DFT results

According to r²SCAN + SOC, electrons in CdSnAsP [R3m] (remark: The undoped crystal's own electrons and holes change the coefficient by 10 μV/K or more up to 10¹⁹ per cm³ at 300 K, up to 10²⁰ at 600 K and up to 10²⁰ at 900 K, and the second set's often at heavier doping and lower temperature too. Those values hang on the overlap, and on giving electrons and holes the same relaxation time. r2SCAN can close a real gap. HSE06 gives these bands a gap of 0.05 eV) has a Seebeck coefficient at 600 K (doping 1e+18 per cm³) of -37 μV/K, a Seebeck coefficient at 600 K (doping 1e+19 per cm³) of -47 μV/K, a Seebeck coefficient at 600 K (doping 1e+20 per cm³) of -102 μV/K and a Seebeck coefficient at 600 K (doping 1e+21 per cm³) of -52 μV/K.
At the r²SCAN + SOC level, electrons in AuBr [P42/ncm] shows a Seebeck coefficient at 600 K (doping 1e+18 per cm³) of -601 μV/K, a Seebeck coefficient at 600 K (doping 1e+19 per cm³) of -406 μV/K, a Seebeck coefficient at 600 K (doping 1e+20 per cm³) of -239 μV/K and a Seebeck coefficient at 600 K (doping 1e+21 per cm³) of -126 μV/K.
According to HSE06 + SOC, holes in Zn$_{2}$Ti$_{3}$O$_{8}$ [C2/m] has a Seebeck coefficient at 600 K (doping 1e+18 per cm³) of 769 μV/K, a Seebeck coefficient at 600 K (doping 1e+19 per cm³) of 570 μV/K, a Seebeck coefficient at 600 K (doping 1e+20 per cm³) of 373 μV/K and a Seebeck coefficient at 600 K (doping 1e+21 per cm³) of 182 μV/K.
According to HSE06 + SOC, electrons in Ca2Ga2SiO6(OH)2 [I-42m] has a Seebeck coefficient at 600 K (doping 1e+18 per cm³) of -482 μV/K, a Seebeck coefficient at 600 K (doping 1e+19 per cm³) of -287 μV/K and a Seebeck coefficient at 600 K (doping 1e+20 per cm³) of -116 μV/K.
According to HSE06 + SOC, valence-band holes in (NH4)2SrFe(CN)6 [P21/c] (remark: The holes are so heavy that they may hop rather than move in bands, which the calculation assumes) has a Seebeck coefficient at 600 K (doping 1e+18 per cm³) of 818 μV/K, a Seebeck coefficient at 600 K (doping 1e+19 per cm³) of 619 μV/K, a Seebeck coefficient at 600 K (doping 1e+20 per cm³) of 421 μV/K and a Seebeck coefficient at 600 K (doping 1e+21 per cm³) of 223 μV/K.
At the HSE06 + SOC level, electrons in Ga$_{4}$SnS$_{7}$ [Pc] shows a Seebeck coefficient at 600 K (doping 1e+18 per cm³) of -534 μV/K, a Seebeck coefficient at 600 K (doping 1e+19 per cm³) of -339 μV/K, a Seebeck coefficient at 600 K (doping 1e+20 per cm³) of -168 μV/K and a Seebeck coefficient at 600 K (doping 1e+21 per cm³) of -66 μV/K.
According to HSE06 + SOC, electrons in GaAl$_{2}$As$_{3}$ [Cc] has a Seebeck coefficient at 600 K (doping 1e+18 per cm³) of -569 μV/K, a Seebeck coefficient at 600 K (doping 1e+19 per cm³) of -372 μV/K, a Seebeck coefficient at 600 K (doping 1e+20 per cm³) of -188 μV/K and a Seebeck coefficient at 600 K (doping 1e+21 per cm³) of -80 μV/K.
According to r²SCAN + SOC, holes in LiCaGaN$_{2}$ [P2$_{1}$/c] has a Seebeck coefficient at 600 K (doping 1e+18 per cm³) of 710 μV/K, a Seebeck coefficient at 600 K (doping 1e+19 per cm³) of 512 μV/K, a Seebeck coefficient at 600 K (doping 1e+20 per cm³) of 317 μV/K and a Seebeck coefficient at 600 K (doping 1e+21 per cm³) of 140 μV/K.